With r2SCAN+rVV10, we obtain for HfCoPdSn (F-43m) a shear elastic modulus of 55 GPa and a Young's modulus of 147 GPa. Calculations on BaPbCr2O5 (Pnma) with r2SCAN+U yield a maximum local magnetic moment of 2.36 μB, a saturation magnetization of 0.00 T and an energy of the lowest non-ferromagnetic order relative to the ferromagnetic state of -45 meV per magnetic atom. With r²SCAN, we obtain for Pt3Sb (I4/mmm) a volume of 16.8 Å^3/atom. Calculations on Ca3Ti3Cu4 (Pmmn) with r²SCAN yield a net magnetization of 0.00 μB/atom.